{"formula": "cubic Au (gold)", "sg": "Fm3̄m", "case": "pair made of interstitial B and a monovacancy", "xc": "r²SCAN + defect scattering theory", "remark": "another form has nearly the same energy", "residual resistivity in the dilute limit [μΩ cm per at.%]": 5.93}
{"formula": "trigonal Pt₂Al₃", "sg": "P3̄m1", "case": "C at a vacancy of Pt near Pt on Al's site, substituting one 2d Al atom", "xc": "LAK + defect scattering theory", "remark": "not checked against measurements; less reliable, as a host atom has left its site", "residual resistivity in the dilute limit (averaged over directions) [μΩ cm per at.%]": 58.9}
{"formula": "hexagonal NbSi₂ (niobium disilicide)", "sg": "P6₂22", "case": "pair made of interstitial C and a Nb vacancy, in a hole beside the vacant site", "xc": "LAK + defect scattering theory", "remark": "not checked against measurements", "residual resistivity in the dilute limit (averaged over directions) [μΩ cm per at.%]": 85.8}
{"formula": "hexagonal Zr₄Al₃", "sg": "P6/mmm", "case": "pair made of interstitial N and a Zr vacancy, V_Zr at Wyckoff 2d", "xc": "PBEsol + defect scattering theory", "remark": "not checked against measurements; probably only metastable against splitting into two defects", "residual resistivity in the dilute limit (averaged over directions) [μΩ cm per at.%]": 56.9}
{"formula": "orthorhombic ZrAl", "sg": "Cmcm", "case": "pair made of interstitial C and a Zr vacancy", "xc": "PBEsol + defect scattering theory", "remark": "not checked against measurements; only metastable, as the same atoms are lower as a pair", "residual resistivity in the dilute limit (averaged over directions) [μΩ cm per at.%]": 51.8}
{"formula": "orthorhombic Al₂Ti", "sg": "Cmmm", "case": "rearranged defect that started as C on the Al site, initially on the 2b Al site, a < b", "xc": "r²SCAN + defect scattering theory", "remark": "not checked against measurements; a host atom left its site as it relaxed", "residual resistivity in the dilute limit (averaged over directions) [μΩ cm per at.%]": 67.8, "residual resistivity in the dilute limit (along a) [μΩ cm per at.%]": 45.2, "residual resistivity in the dilute limit (along b) [μΩ cm per at.%]": 68.4, "residual resistivity in the dilute limit (along c) [μΩ cm per at.%]": 89.8}
{"formula": "RuSi", "sg": "Pm-3m", "case": "interstitial B next to a vacancy of Ru", "xc": "RPBE + defect scattering theory", "remark": "not checked against measurements", "residual resistivity in the dilute limit [μΩ cm per at.%]": 11.9}
{"formula": "orthorhombic Ni₂Si (dinickel silicide)", "sg": "Pnma", "case": "pair made of interstitial O and a Si vacancy", "xc": "LAK + defect scattering theory", "remark": "not checked against measurements", "residual resistivity in the dilute limit (averaged over directions) [μΩ cm per at.%]": 36.1}